CuNa₂PtSn₂(011) surface [P2₁/c]; DFT (r2SCAN) (remark: on (011), C next to Pt, O to Cu, Na and Sn); kinetic barrier to dissociative adsorption of CO₂ gas with the r2SCAN meta-GGA: 0.10 eV; dissociation barrier of adsorbed CO₂ (r2SCAN): 1.06 eV; r²SCAN transition state energy for dissociative chemisorption of CO₂: 0.10 eV; E_ads(dissociated CO₂, adjacent fragments, r2SCAN): -0.57 eV